Simulation summary

Within r2SCAN + a Boltzmann size-effect model, TaPd2 [Immm] ((100) top surface, current along [010], single crystal with fully diffuse surfaces) (remark: not checked against measurements; its bulk resistivity comes from a calculation that missed its lab check) is found to have a resistivity at 295 K for a film thickness of 5 nm of 20.9 uOhm cm, a resistivity at 295 K for a film thickness of 10 nm of 16.9 uOhm cm and a resistivity at 295 K for a film thickness of 20 nm of 14.7 uOhm cm.
Within r2SCAN + a Boltzmann size-effect model, cubic intermetallic LiRuGa2 [Fm-3m] (monocrystalline, zero surface specularity, mean over crystallographic orientations) (remark: not checked against measurements; its bulk resistivity comes from a calculation that missed its lab check) is found to have a resistivity at 295 K for a film thickness of 5 nm of 31.7 uOhm cm, a resistivity at 295 K for a film thickness of 10 nm of 27.3 uOhm cm, a resistivity at 295 K for a film thickness of 20 nm of 25.1 uOhm cm and a resistivity at 295 K for a film thickness of 50 nm of 23.9 uOhm cm.
delta-Ni2Al3 [P-3m1] ((0001) top surface, current in that plane and perpendicular to [11-20], single crystal with fully diffuse surfaces) was studied in r2SCAN + a Boltzmann size-effect model (remark: not checked against measurements; its bulk resistivity comes from a calculation that missed its lab check), where its resistivity at 295 K for a film thickness of 5 nm equals 13.4 uOhm cm, its resistivity at 295 K for a film thickness of 10 nm equals 9.17 uOhm cm and its resistivity at 295 K for a film thickness of 20 nm equals 6.80 uOhm cm.
o-RuScSi ((010) single crystal, transport along [100], fully diffuse surface scattering (p = 0)) was studied in r2SCAN + a Boltzmann size-effect model (remark: not checked against measurements; its bulk resistivity comes from a calculation that missed its lab check), where its resistivity at 295 K for a film thickness of 5 nm equals 165 uOhm cm, its resistivity at 295 K for a film thickness of 10 nm equals 148 uOhm cm and its resistivity at 295 K for a film thickness of 20 nm equals 140 uOhm cm.
Within r2SCAN + a Boltzmann size-effect model, CaCu5-type Cu5La (J ⟂ [11-20] within the (0001) surface plane, single crystal, Fuchs-Sondheimer-type diffuse surfaces with p = 0) (remark: not checked against measurements; its bulk resistivity comes from a calculation that missed its lab check; the phonons aren't converged) is found to have a resistivity at 295 K for a film thickness of 5 nm of 44.7 uOhm cm, a resistivity at 295 K for a film thickness of 10 nm of 39.3 uOhm cm and a resistivity at 295 K for a film thickness of 20 nm of 36.4 uOhm cm.
L12 Rh3V (monocrystalline, zero surface specularity, mean over crystallographic orientations) was studied in RPBE + a Boltzmann size-effect model (remark: not checked against measurements; its bulk resistivity comes from a calculation that missed its lab check), where its resistivity at 295 K for a film thickness of 5 nm equals 21.2 uOhm cm, its resistivity at 295 K for a film thickness of 10 nm equals 16.7 uOhm cm, its resistivity at 295 K for a film thickness of 20 nm equals 14.3 uOhm cm and its resistivity at 295 K for a film thickness of 50 nm equals 12.8 uOhm cm.
Al2CuMg [Cmcm] ((111) top surface, current along [1-10], single crystal with fully diffuse surfaces) was studied in r2SCAN + a Boltzmann size-effect model (remark: not checked against measurements; its bulk resistivity comes from a calculation that missed its lab check), where its resistivity at 295 K for a film thickness of 5 nm equals 24.3 uOhm cm, its resistivity at 295 K for a film thickness of 10 nm equals 16.6 uOhm cm and its resistivity at 295 K for a film thickness of 20 nm equals 12.4 uOhm cm.
tetragonal Hf2Si (dihafnium silicide) [I4/mcm] (J ⟂ [001] within the (110) surface plane, single crystal, Fuchs-Sondheimer-type diffuse surfaces with p = 0) was studied in r2SCAN + a Boltzmann size-effect model (remark: not checked against measurements; its bulk resistivity comes from a calculation that missed its lab check), where its resistivity at 295 K for a film thickness of 5 nm equals 60.5 uOhm cm, its resistivity at 295 K for a film thickness of 10 nm equals 48.0 uOhm cm and its resistivity at 295 K for a film thickness of 20 nm equals 41.0 uOhm cm.
Within r2SCAN + a Boltzmann size-effect model, cubic intermetallic LiPtGa2 [Fm-3m] ((110) single crystal, transport along [1-10], fully diffuse surface scattering (p = 0)) (remark: not checked against measurements; its bulk resistivity comes from a calculation that missed its lab check) is found to have a resistivity at 295 K for a film thickness of 5 nm of 19.1 uOhm cm, a resistivity at 295 K for a film thickness of 10 nm of 15.0 uOhm cm and a resistivity at 295 K for a film thickness of 20 nm of 12.7 uOhm cm.
Within r2SCAN + a Boltzmann size-effect model, gamma′-AlCu3 (top surface (110), transport along [001], monocrystalline, completely diffuse boundary scattering, cell chosen with a < b) (remark: not checked against measurements; its bulk resistivity comes from a calculation that missed its lab check) is found to have a resistivity at 295 K for a film thickness of 5 nm of 12.9 uOhm cm, a resistivity at 295 K for a film thickness of 10 nm of 9.38 uOhm cm and a resistivity at 295 K for a film thickness of 20 nm of 7.34 uOhm cm.
tetragonal strontium silver germanide SrAg2Ge2 [I4/mmm] ((110) single crystal, transport along [1-11], fully diffuse surface scattering (p = 0)) was studied in r2SCAN + a Boltzmann size-effect model (remark: not checked against measurements; its bulk resistivity comes from a calculation that missed its lab check), where its resistivity at 295 K for a film thickness of 5 nm equals 23.9 uOhm cm, its resistivity at 295 K for a film thickness of 10 nm equals 17.5 uOhm cm and its resistivity at 295 K for a film thickness of 20 nm equals 14.1 uOhm cm.
Li2AgIn [F-43m] (averaged over orientations, single crystal with fully diffuse surfaces) was studied in r2SCAN + a Boltzmann size-effect model (remark: not checked against measurements; its bulk resistivity comes from a calculation that missed its lab check), where its resistivity at 295 K for a film thickness of 5 nm equals 16.9 uOhm cm, its resistivity at 295 K for a film thickness of 10 nm equals 12.5 uOhm cm, its resistivity at 295 K for a film thickness of 20 nm equals 10.1 uOhm cm and its resistivity at 295 K for a film thickness of 50 nm equals 8.70 uOhm cm.
Within r2SCAN + a Boltzmann size-effect model, tetragonal CaNiN (calcium nickel nitride) [P42/mmc] ((111) single crystal, transport along [1-10], fully diffuse surface scattering (p = 0)) (remark: not checked against measurements; its bulk resistivity comes from a calculation that missed its lab check) is found to have a resistivity at 295 K for a film thickness of 5 nm of 21.5 uOhm cm, a resistivity at 295 K for a film thickness of 10 nm of 12.3 uOhm cm and a resistivity at 295 K for a film thickness of 20 nm of 7.38 uOhm cm.
tetragonal scandium cobalt silicide ScCo2Si2 [I4/mmm] ((001) single crystal, transport along [100], fully diffuse surface scattering (p = 0)) was studied in r2SCAN + a Boltzmann size-effect model (remark: not checked against measurements; its bulk resistivity comes from a calculation that missed its lab check), where its resistivity at 295 K for a film thickness of 5 nm equals 40.0 uOhm cm, its resistivity at 295 K for a film thickness of 10 nm equals 29.9 uOhm cm and its resistivity at 295 K for a film thickness of 20 nm equals 24.2 uOhm cm.
Within r2SCAN + a Boltzmann size-effect model, orthorhombic titanium boride Ti3B4 [Immm] (J ⟂ [100] within the (001) surface plane, single crystal, Fuchs-Sondheimer-type diffuse surfaces with p = 0) (remark: not checked against measurements; its bulk resistivity comes from a calculation that missed its lab check) is found to have a resistivity at 295 K for a film thickness of 5 nm of 33.2 uOhm cm, a resistivity at 295 K for a film thickness of 10 nm of 25.3 uOhm cm and a resistivity at 295 K for a film thickness of 20 nm of 20.9 uOhm cm.
orthorhombic tricopper germanide (top surface (001), transport along [100], monocrystalline, completely diffuse boundary scattering, cell chosen with a < b) was studied in r2SCAN + a Boltzmann size-effect model (remark: not checked against measurements; its bulk resistivity comes from a calculation that missed its lab check), where its resistivity at 295 K for a film thickness of 5 nm equals 12.4 uOhm cm, its resistivity at 295 K for a film thickness of 10 nm equals 9.41 uOhm cm and its resistivity at 295 K for a film thickness of 20 nm equals 7.74 uOhm cm.
CsCl-type MgRh [Pm-3m] (averaged over orientations, single crystal with fully diffuse surfaces) was studied in RPBE + a Boltzmann size-effect model (remark: not checked against measurements; its bulk resistivity comes from a calculation that missed its lab check), where its resistivity at 295 K for a film thickness of 5 nm equals 12.4 uOhm cm, its resistivity at 295 K for a film thickness of 10 nm equals 8.87 uOhm cm, its resistivity at 295 K for a film thickness of 20 nm equals 6.92 uOhm cm and its resistivity at 295 K for a film thickness of 50 nm equals 5.71 uOhm cm.
Within r2SCAN + a Boltzmann size-effect model, tetragonal calcium copper silicide CaCu2Si2 [I4/mmm] ((110) single crystal, transport along [1-11], fully diffuse surface scattering (p = 0)) (remark: not checked against measurements; its bulk resistivity comes from a calculation that missed its lab check) is found to have a resistivity at 295 K for a film thickness of 5 nm of 16.8 uOhm cm, a resistivity at 295 K for a film thickness of 10 nm of 12.4 uOhm cm and a resistivity at 295 K for a film thickness of 20 nm of 9.92 uOhm cm.
hexagonal intermetallic Au2InGa2 [P63/mmc] (monocrystalline, zero surface specularity, mean over crystallographic orientations) was studied in RPBE + a Boltzmann size-effect model (remark: not checked against measurements; its bulk resistivity comes from a calculation that missed its lab check), where its resistivity at 295 K for a film thickness of 5 nm equals 31.7 uOhm cm, its resistivity at 295 K for a film thickness of 10 nm equals 25.5 uOhm cm, its resistivity at 295 K for a film thickness of 20 nm equals 22.3 uOhm cm and its resistivity at 295 K for a film thickness of 50 nm equals 20.5 uOhm cm.
L11 CuPt (monocrystalline, zero surface specularity, mean over crystallographic orientations) was studied in r2SCAN + a Boltzmann size-effect model (remark: not checked against measurements; its bulk resistivity comes from a calculation that missed its lab check), where its resistivity at 295 K for a film thickness of 5 nm equals 12.3 uOhm cm, its resistivity at 295 K for a film thickness of 10 nm equals 8.20 uOhm cm, its resistivity at 295 K for a film thickness of 20 nm equals 5.92 uOhm cm and its resistivity at 295 K for a film thickness of 50 nm equals 4.45 uOhm cm.
monoclinic intermetallic AuAl [P21/m] (monocrystalline, zero surface specularity, mean over crystallographic orientations) was studied in r2SCAN + a Boltzmann size-effect model (remark: not checked against measurements; its bulk resistivity comes from a calculation that missed its lab check), where its resistivity at 295 K for a film thickness of 5 nm equals 29.2 uOhm cm, its resistivity at 295 K for a film thickness of 10 nm equals 21.5 uOhm cm, its resistivity at 295 K for a film thickness of 20 nm equals 17.5 uOhm cm and its resistivity at 295 K for a film thickness of 50 nm equals 15.0 uOhm cm.
hexagonal strontium nickel germanide SrNi3Ge2 [P63/mmc] (monocrystalline, zero surface specularity, mean over crystallographic orientations) was studied in PBEsol + a Boltzmann size-effect model (remark: not checked against measurements; its bulk resistivity comes from a calculation that missed its lab check), where its resistivity at 295 K for a film thickness of 5 nm equals 108 uOhm cm, its resistivity at 295 K for a film thickness of 10 nm equals 83.8 uOhm cm, its resistivity at 295 K for a film thickness of 20 nm equals 71.1 uOhm cm and its resistivity at 295 K for a film thickness of 50 nm equals 63.5 uOhm cm.
tetra-auricupride (AuCu) (J ⟂ [1-10] within the (111) surface plane, single crystal, Fuchs-Sondheimer-type diffuse surfaces with p = 0) was studied in RPBE + a Boltzmann size-effect model (remark: not checked against measurements; its bulk resistivity comes from a calculation that missed its lab check; the lattice has imaginary phonons at 295 K in one or more functionals), where its resistivity at 295 K for a film thickness of 5 nm equals 11.6 uOhm cm, its resistivity at 295 K for a film thickness of 10 nm equals 7.88 uOhm cm and its resistivity at 295 K for a film thickness of 20 nm equals 5.74 uOhm cm.
Within r2SCAN + a Boltzmann size-effect model, SrAg2Si2 [I4/mmm] ((001) top surface, current in that plane and perpendicular to [100], single crystal with fully diffuse surfaces) (remark: not checked against measurements; its bulk resistivity comes from a calculation that missed its lab check) is found to have a resistivity at 295 K for a film thickness of 5 nm of 25.9 uOhm cm, a resistivity at 295 K for a film thickness of 10 nm of 19.6 uOhm cm and a resistivity at 295 K for a film thickness of 20 nm of 15.9 uOhm cm.
L12 ScPd3 [Pm-3m] ((111) top surface, current along [10-1], single crystal with fully diffuse surfaces) was studied in r2SCAN + a Boltzmann size-effect model (remark: not checked against measurements; its bulk resistivity comes from a calculation that missed its lab check), where its resistivity at 295 K for a film thickness of 5 nm equals 30.7 uOhm cm, its resistivity at 295 K for a film thickness of 10 nm equals 21.7 uOhm cm and its resistivity at 295 K for a film thickness of 20 nm equals 16.5 uOhm cm.
Within r2SCAN + a Boltzmann size-effect model, hexagonal intermetallic SrAu5 [P6/mmm] (J ⟂ [11-20] within the (0001) surface plane, single crystal, Fuchs-Sondheimer-type diffuse surfaces with p = 0) (remark: not checked against measurements; its bulk resistivity comes from a calculation that missed its lab check) is found to have a resistivity at 295 K for a film thickness of 5 nm of 39.3 uOhm cm, a resistivity at 295 K for a film thickness of 10 nm of 31.9 uOhm cm and a resistivity at 295 K for a film thickness of 20 nm of 27.5 uOhm cm.
Within RPBE + a Boltzmann size-effect model, hexagonal strontium nickel germanide SrNi2Ge [P63/mmc] (monocrystalline, zero surface specularity, mean over crystallographic orientations) (remark: not checked against measurements; its bulk resistivity comes from a calculation that missed its lab check) is found to have a resistivity at 295 K for a film thickness of 5 nm of 74.3 uOhm cm, a resistivity at 295 K for a film thickness of 10 nm of 54.2 uOhm cm, a resistivity at 295 K for a film thickness of 20 nm of 43.5 uOhm cm and a resistivity at 295 K for a film thickness of 50 nm of 37.4 uOhm cm.
B2 AgLi ((110) single crystal, transport along [001], fully diffuse surface scattering (p = 0)) was studied in r2SCAN + a Boltzmann size-effect model (remark: not checked against measurements; its bulk resistivity comes from a calculation that missed its lab check), where its resistivity at 295 K for a film thickness of 5 nm equals 13.0 uOhm cm, its resistivity at 295 K for a film thickness of 10 nm equals 10.5 uOhm cm and its resistivity at 295 K for a film thickness of 20 nm equals 9.04 uOhm cm.
tetragonal yttrium nickel germanide YNi2Ge2 [I4/mmm] ((101) single crystal, transport along [010], fully diffuse surface scattering (p = 0)) was studied in r2SCAN + a Boltzmann size-effect model (remark: not checked against measurements; its bulk resistivity comes from a calculation that missed its lab check), where its resistivity at 295 K for a film thickness of 5 nm equals 43.9 uOhm cm, its resistivity at 295 K for a film thickness of 10 nm equals 36.3 uOhm cm and its resistivity at 295 K for a film thickness of 20 nm equals 32.4 uOhm cm.
cubic intermetallic MgIn3 [Pm-3m] (monocrystalline, zero surface specularity, mean over crystallographic orientations) was studied in r2SCAN + a Boltzmann size-effect model (remark: not checked against measurements; its bulk resistivity comes from a calculation that missed its lab check), where its resistivity at 295 K for a film thickness of 5 nm equals 17.0 uOhm cm, its resistivity at 295 K for a film thickness of 10 nm equals 12.7 uOhm cm, its resistivity at 295 K for a film thickness of 20 nm equals 10.3 uOhm cm and its resistivity at 295 K for a film thickness of 50 nm equals 8.88 uOhm cm.
Within r2SCAN + a Boltzmann size-effect model, γ-titanium monoaluminide (J ⟂ [010] within the (101) surface plane, single crystal, Fuchs-Sondheimer-type diffuse surfaces with p = 0) (remark: not checked against measurements; its bulk resistivity comes from a calculation that missed its lab check) is found to have a resistivity at 295 K for a film thickness of 5 nm of 33.9 uOhm cm, a resistivity at 295 K for a film thickness of 10 nm of 27.3 uOhm cm and a resistivity at 295 K for a film thickness of 20 nm of 23.9 uOhm cm.
cubic ordered Mg0.5Zn0.5Ag [Fm-3m] (J ⟂ [1-10] within the (110) surface plane, single crystal, Fuchs-Sondheimer-type diffuse surfaces with p = 0) was studied in r2SCAN + a Boltzmann size-effect model (remark: not checked against measurements; its bulk resistivity comes from a calculation that missed its lab check), where its resistivity at 295 K for a film thickness of 5 nm equals 10.3 uOhm cm, its resistivity at 295 K for a film thickness of 10 nm equals 7.93 uOhm cm and its resistivity at 295 K for a film thickness of 20 nm equals 6.48 uOhm cm.